| crystal | symmetry | system | method | remark | surface energy per unit area [J m-2] |
|---|---|---|---|---|---|
| TaMo | C2/m | (010) surface, 4.5 Å film | EAM (force field) | - | 2.13 |
| Zn6Ag5Au(100) | C2/m, #12 | 20.3 Å film | PBEsol | - | 0.99 |
| Fe3Ga2 | R-3m | (11-20) surface, 4.0 Å film | PET-OMat-S (machine-learned potential) | - | 1.48 |
| AlZnCoRh(110) | F-43m, #216 | 6.2 Å film | SevenNet-l3i5 (machine-learned potential) | - | 1.68 |
| ScYGe2(110) | Pmc21, #26 | 9.4 Å film | r²SCAN | - | 1.31 |
| Ga5Sr(11-20) | P6/mmm, #191 | 4.6 Å film | optB88-vdW | doubtful: it includes the strain energy of another functional's geometry | 0.62 |
| NbRuCu | I4mm | (110) surface, 11.4 Å film | PBEsol | - | 2.20 |
| Sn4Ag(101) | P4/nbm, #125 | 6.6 Å film | r²SCAN | - | 0.43 |
| Ir2ZnAl | Fm-3m | (110) surface, 8.5 Å film | PBEsol | - | 2.37 |
| Cr4Mo(100) | I4/m, #87 | 12.9 Å film | r²SCAN | - | 3.45 |
| La5As4Bi(110) | I4/mmm, #139 | 12.4 Å film | rev-vdW-DF2 | doubtful: it includes the strain energy of another functional's geometry | 0.68 |
| Mo5Ti2(0001) | R-3m, #166 | 19.1 Å film | HSE06 | doubtful: it includes the strain energy of another functional's geometry | 3.46 |